crystal  symmetry  system  functional  result  experimental value
CoO(OH)  Pmn21  no spin  DFT-r2SCAN  incompressibility 228 GPa  -
BaCo4SnO7  F-43m  -  r2SCAN+U  cell volume per atom 13.0 Å3/atom  -
CsRb2Tl3Bi2  Cmcm  -  DFT-PBE  cell volume per atom 47.9 Å3/atom  -
TlBeF3  P2_1/m  -  r2SCAN+rVV10  cell volume per atom 15.3 Å3/atom  -
LiAlS2  P41212  -  r2SCANh  magnetic moment per atom 0.00 μ_B/atom  -
Co2NiZn  Pmma  -  DFT-r2SCAN  cell volume per atom 11.3 Å3/atom  -
sodium thioantimonite (Na3SbS3)  R3c  -  DFT-PBE  magnetic moment per atom 0.00 μ_B/atom  -
Li5Pd6In5  C2/m  -  r2SCAN+rVV10  E_form -0.54 eV atom⁻¹  -
Tl2HgSnTe4  I-42m  -  DFT-r2SCAN  density 7.58 g/cm³; E_hull (compound itself excluded from the hull) -6 meV atom⁻¹; E_coh per atom 2.42 eV atom⁻¹  -
RbCoCrF6  F-43m  -  DFT-r2SCAN  magnetic moment per atom 0.67 μ_B/atom  -
nitrosyl chloride (NOCl)  Pnma  -  r2SCAN+rVV10  E_form -0.08 eV atom⁻¹  -
bismuth oxide (Bi2O3)  P-42_1c  start: r²SCAN  G₀W₀@r2SCAN  lowest direct E_g^QP (G0W0 from r2SCAN) 2.72 eV; smallest vertical gap minus band gap by single-shot GW on r2SCAN orbitals 0.02 eV  band gap = 2.58 eV (β, tetragonal)